Simulation summary

Calculations on LaMgIrZn2 (Imm2) with r2SCAN meta-GGA yield a small-sphere absorption in water over the 400–700 nm range of 17 μm²/μm³ and a small-sphere absorption in water over the 700–1350 nm range of 4.6 μm²/μm³.

With r2SCAN meta-GGA, we obtain for Al₂CaSr₂Ge₂ (Immm) a ρλ along the worst axis of 411 ×10⁻¹⁶ Ω m².